{"compound": "SiO2 on (1-100) 4H-SiC", "system": "Si atom (bonded to 3 C at 1.99 to 2.00 Å; 0.0 Å from the defect's centre; at the interface) at a Si dangling bond (backed by three C) (charge -1; at the interface) in a stack", "method": "HSE06", "remark": "one small model of the interface", "IAO-derived net atomic charge q(Si) in the ground state [e]": 0.30}